Within r2SCAN meta-GGA, cubic In2Pd6B (Fm-3m, no. 225) is found to have an EFG tensor eigenvalue V_zz for Pd of -3.04 ×10²¹ V/m², an asymmetry parameter of the electric field gradient at Pd of 0.00, a modulus of the palladium nuclear quadrupole coupling e²Qq/h of 48.6 MHz, a max. NQR freq. (Pd) of 14.6 MHz, an EFG tensor eigenvalue V_zz for In of 0.00 ×10²¹ V/m² and an EFG tensor eigenvalue V_zz for B of 0.00 ×10²¹ V/m².